Relaxed structures from a DFT study of Y on Sn's site next to a vacancy of Sn in SnO (P4/nmm)

They can include metastable forms, forms that only their symmetry keeps from distorting, and reference structures, such as a clean host or a free molecule. Many lattices were held, and may come from another functional. Learned potentials proposed many of the starting structures, and made any amorphous part.

A supercell with the defect (60 O, 58 Sn and 1 Y atoms, charge -1), relaxed in r2SCAN:
119
Lattice="-3.8079 -7.6159 9.8774 7.6159 3.8079 9.8774 -7.6159 11.4238 0" pbc="T T T"
Sn -6.68 8.627 1.141
Sn -2.903 4.771 1.181
Sn -1.02 -0.991 3.801
Sn -1.026 2.799 3.773
Sn -4.71 2.873 3.777
Sn -4.722 6.725 3.791
Sn -0.875 6.678 3.756
Sn -4.741 10.444 3.804
O -4.741 0.938 4.85
O 0.926 -0.94 4.919
O 0.896 2.759 4.864
O -0.992 4.746 4.851
O -4.656 4.854 4.923
O -2.765 6.761 4.877
O -8.555 8.538 4.936
O -0.757 8.536 4.927
O -2.762 10.403 4.879
O -2.928 -1.063 4.988
O -1.047 0.889 4.967
O -2.874 2.851 5.025
O -6.638 6.659 4.966
O -4.758 8.595 4.989
O -4.71 12.329 4.992
Sn 0.948 4.712 6.025
Sn -2.851 -2.938 6.115
Sn -2.931 0.905 6.113
Sn 0.906 0.917 6.083
Sn -6.588 4.759 6.105
Sn -2.812 4.804 6.075
Sn -6.654 8.568 6.101
Sn -2.682 8.583 6.072
Sn -2.784 12.372 6.068
Sn 2.837 2.822 8.723
Sn -8.557 2.909 8.711
Sn -8.571 6.633 8.71
Sn -4.719 6.668 8.694
Sn -0.862 6.689 8.741
Sn 2.826 6.672 8.736
Sn -4.757 10.435 8.683
Sn -0.887 10.467 8.7
Sn -1.001 14.298 8.692
Sn -0.994 -0.997 8.78
Sn -4.766 -0.945 8.813
Sn -0.964 2.843 8.785
Sn -4.701 2.865 8.799
O -2.91 -4.81 9.809
O 0.943 -1.01 9.848
O -10.516 2.908 9.825
O -6.638 6.64 9.832
O -2.782 6.708 9.834
O -2.817 10.45 9.802
O -0.946 12.382 9.823
O -4.82 -2.889 9.911
O -0.981 -2.935 9.895
O -6.69 -0.913 9.919
O -0.936 0.905 9.932
O 2.852 0.895 9.863
O -8.572 1.038 9.882
O 0.947 2.816 9.886
O 4.725 2.814 9.892
O -6.627 2.91 9.87
O 2.829 4.716 9.864
O -8.572 4.771 9.928
O -4.692 4.81 9.899
O -0.903 4.788 9.883
O 6.579 4.767 9.886
O 4.679 6.658 9.927
O -4.731 8.558 9.852
O -0.873 8.591 9.918
O 2.849 8.614 9.854
O 0.988 10.531 9.923
O -2.878 -1.033 10.012
O -4.781 0.963 9.97
O 0.997 6.666 9.985
O -2.799 2.908 10.052
Sn -2.903 -6.665 11.016
Sn 0.968 -2.893 11.021
Sn 0.977 0.897 11.04
Sn 4.77 0.911 11.001
Sn -6.634 4.787 11.033
Sn -2.82 8.589 11.008
Sn -2.891 -2.96 11.053
Y -2.817 0.943 11.133
Sn -6.687 1.002 11.062
Sn 0.971 4.741 11.066
Sn 4.708 4.731 11.054
Sn -2.815 4.853 11.068
Sn 0.996 8.609 11.087
O -2.054 0.846 13.173
Sn -1.055 -1.16 13.355
Sn 2.768 -0.893 13.64
Sn -4.726 2.942 13.585
Sn -4.858 6.761 13.61
Sn -0.936 -4.85 13.669
Sn 2.768 2.809 13.713
Sn -0.903 6.706 13.701
Sn -0.911 10.435 13.669
O -4.884 4.841 14.614
O -2.78 -1.179 14.67
O 0.566 -0.702 14.675
O -3.003 3.115 14.748
O -3.013 6.809 14.728
O -2.832 10.437 14.725
O -0.964 -3.009 14.782
O 2.66 -2.661 14.824
O 1.092 6.747 14.786
O 0.956 -4.73 14.902
O -0.921 8.554 14.902
O 2.813 0.786 14.971
O 1.049 2.805 14.962
O -0.947 5.099 15.023
Sn -2.447 1.174 15.23
Sn -2.856 4.85 15.9
Sn -2.911 8.607 15.935
Sn 0.826 -2.805 15.964
Sn 0.919 0.981 16.006
Sn 0.915 4.728 15.955
Sn 2.769 -0.96 18.604
Sn -0.947 2.916 18.609
